At the r2SCAN+rVV10 level, OH adsorbed on hydroxylated bixbyite In2O3(111), with 3.4 bridging OH per nm² (coverage 0.56 per nm², intact) (remark: a bond of the surface opens) shows a length of the shortest adsorbate-to-surface O-In bond of 2.21 Å, a H-bond distance (shortest), adsorbate O-H donor, H···O acceptor of 2.07 Å and a largest O-H bond length change, adsorbed minus free molecule of -0.007 Å.